DFT results

CmC2 (space group Cmcm)
functional: r²SCAN
bulk modulus K: 157 GPa

AlPoI (space group Pnma)
functional: r2SCAN+rVV10
E_f: -0.51 eV atom⁻¹

CsY5Ni4Bi4Te2 (space group P3m1)
functional: r2SCAN+rVV10
mean atomic volume: 26.3 A^3/atom

TiF4 (space group P1), (-111) surface
functional: r2SCAN+U+rVV10
surface energy per unit area: 0.19 J/m²

Mg4Zn2As2Te3 (space group P63/mmc), (10-10)-oriented surface
functional: r2SCAN+rVV10
surface energy per unit area: 0.69 J/m²

Sc7CrO12 (space group C2/c), (11-1) surface
functional: r²SCAN
IP: 5.20 eV

FeGaSi (space group Pmmm)
functional: HSE06
calculated band gap: 0.00 eV

Co3Rh (space group C2/m)
functional: r²SCAN
mean atomic volume: 11.8 A^3/atom